- cubic BaFeO3 in Pm-3m, +2.4% uniaxial strain along [001]: HSE06 density of states within about 0.2 eV of the Fermi energy 0.075 states/eV per atom, spin polarisation in the vicinity of the Fermi level 99.95 %, maximum site-projected spin moment 3.758 Bohr magnetons
- Fe$_{3}$Co in P2/m, no. 10: PBEsol density of states within about 0.2 eV of the Fermi energy 0.702 states/eV per atom, mean Fermi speed 3.520 10⁵ m/s, spin polarisation in the vicinity of the Fermi level -2.99 %, maximum site-projected spin moment 2.470 Bohr magnetons